DFT results

Formula & System & Functional & Remark & Result \\
\hline
reaction of IrCl(CO)$_{3}$ with Si$_{2}$Cl$_{6}$ to form Ir(SiCl$_{3}$)(CO)$_{3}$ and SiCl$_{4}$ in the gas phase & - & transition-state theory with Eckart tunneling on ωB97M-V//ωB97X-D3(BJ) & not checked against measurements & log10 of the rate constant in cm³ molecule⁻¹ s⁻¹ (100 °C, high-pressure limit) -30.9; log10 of the rate constant in cm³ molecule⁻¹ s⁻¹ (200 °C, high-pressure limit) -27.7; log10 of the rate constant in cm³ molecule⁻¹ s⁻¹ (300 °C, high-pressure limit) -25.6; log10 of the rate constant in cm³ molecule⁻¹ s⁻¹ (400 °C, high-pressure limit) -24.1 \\
SiF$_{4}$ + SiH$_{2}$I$_{2}$ → SiF$_{3}$I + SiH$_{2}$FI (gas-phase ligand exchange) & - & transition-state theory with Eckart tunneling on PBE0-D3(BJ)//ωB97X-D3(BJ) & not checked against measurements & log10 of the rate constant in cm³ molecule⁻¹ s⁻¹ (100 °C, high-pressure limit) -36.8; log10 of the rate constant in cm³ molecule⁻¹ s⁻¹ (200 °C, high-pressure limit) -32.0; log10 of the rate constant in cm³ molecule⁻¹ s⁻¹ (300 °C, high-pressure limit) -28.9; log10 of the rate constant in cm³ molecule⁻¹ s⁻¹ (400 °C, high-pressure limit) -26.7 \\
the gas-phase ligand exchange RhCl(PF3)2 + SiH(CH3)3 → RhH(PF3)2 + SiCl(CH3)3 & - & transition-state theory with Eckart tunneling on PBE0-D3(BJ)//ωB97X-D3(BJ) & not checked against measurements; one step's saddle wasn't found in DFT; overstated, as the saddle lies below the reactants & log10 of the rate constant in cm³ molecule⁻¹ s⁻¹ (100 °C, high-pressure limit) -9.5; log10 of the rate constant in cm³ molecule⁻¹ s⁻¹ (200 °C, high-pressure limit) -9.6; log10 of the rate constant in cm³ molecule⁻¹ s⁻¹ (300 °C, high-pressure limit) -10.1; log10 of the rate constant in cm³ molecule⁻¹ s⁻¹ (400 °C, high-pressure limit) -10.8 \\
the gas-phase oxidative addition WCp2 + GeH4 → WH(GeH3)Cp2 & - & transition-state theory with Eckart tunneling on r2SCAN-D4//ωB97X-D3(BJ) & the same calculation in ωB97M-V missed its lab check on rates; spin-contaminated; needs a change of spin, so may be far slower; another path, which needs no crossing of spins, may set the rate; may be far slower at low pressure; strong spin-orbit coupling is left out & log10 of the rate constant in cm³ molecule⁻¹ s⁻¹ (100 °C, singlet path, high-pressure limit) -16.2; log10 of the rate constant in cm³ molecule⁻¹ s⁻¹ (200 °C, singlet path, high-pressure limit) -15.5; log10 of the rate constant in cm³ molecule⁻¹ s⁻¹ (300 °C, singlet path, high-pressure limit) -14.9; log10 of the rate constant in cm³ molecule⁻¹ s⁻¹ (400 °C, singlet path, high-pressure limit) -14.5 \\
protolytic elimination of CH$_{4}$ from Ta(CH$_{3}$)$_{3}$Cl$_{2}$ + HCOOH to form Ta(HCOO)(CH$_{3}$)$_{2}$Cl$_{2}$ in the gas phase & - & transition-state theory with Eckart tunneling on PBE0-D3(BJ)//ωB97X-D3(BJ) & the same calculation in ωB97M-V missed its lab check on rates & log10 of the rate constant in cm³ molecule⁻¹ s⁻¹ (100 °C, high-pressure limit) -17.1; log10 of the rate constant in cm³ molecule⁻¹ s⁻¹ (200 °C, high-pressure limit) -16.8; log10 of the rate constant in cm³ molecule⁻¹ s⁻¹ (300 °C, high-pressure limit) -16.5; log10 of the rate constant in cm³ molecule⁻¹ s⁻¹ (400 °C, high-pressure limit) -16.3 \\
protolytic elimination of HCl from BHCl$_{2}$ + H$_{2}$ to form BH$_{2}$Cl in the gas phase & - & transition-state theory with Eckart tunneling on PBE0-D3(BJ)//ωB97X-D3(BJ) & the same calculation in ωB97M-V missed its lab check on rates & log10 of the rate constant in cm³ molecule⁻¹ s⁻¹ (100 °C, high-pressure limit) -29.1; log10 of the rate constant in cm³ molecule⁻¹ s⁻¹ (200 °C, high-pressure limit) -25.4; log10 of the rate constant in cm³ molecule⁻¹ s⁻¹ (300 °C, high-pressure limit) -23.0; log10 of the rate constant in cm³ molecule⁻¹ s⁻¹ (400 °C, high-pressure limit) -21.3 \\
gas-phase abstraction Ti(CH3)2Cp2 + CH3 → Ti(CH2)(CH3)Cp2 + CH4 & - & transition-state theory with Eckart tunneling on PBE0-D3(BJ)//ωB97X-D3(BJ) & not checked against measurements & log10 of the rate constant in cm³ molecule⁻¹ s⁻¹ (100 °C, high-pressure limit) -16.3; log10 of the rate constant in cm³ molecule⁻¹ s⁻¹ (200 °C, high-pressure limit) -15.7; log10 of the rate constant in cm³ molecule⁻¹ s⁻¹ (300 °C, high-pressure limit) -15.3; log10 of the rate constant in cm³ molecule⁻¹ s⁻¹ (400 °C, high-pressure limit) -14.9 \\
Pt(acac)2 + BCl$_{3}$ → Pt(acac)Cl + BCl$_{2}$OC(CH$_{3}$)(CHC(CH$_{3}$)(O)) (gas phase) & acac: acetylacetonate & transition-state theory with Eckart tunneling on r2SCAN-D4//ωB97X-D3(BJ) & not checked against measurements; the pair may be trapped as a complex & log10 of the rate constant in cm³ molecule⁻¹ s⁻¹ (100 °C, high-pressure limit) -20.6; log10 of the rate constant in cm³ molecule⁻¹ s⁻¹ (200 °C, high-pressure limit) -19.4; log10 of the rate constant in cm³ molecule⁻¹ s⁻¹ (300 °C, high-pressure limit) -18.6; log10 of the rate constant in cm³ molecule⁻¹ s⁻¹ (400 °C, high-pressure limit) -18.0 \\